Computed values

## a single Al adatom at a B step (with a triangular microfacet) of Hf(0001)
DFT-PBEsol results
closest Hf contact distance at the base of the step: 2.79 Å
Hirshfeld local magnetic moment magnitude at the bottom of the step: 0.00 μ_B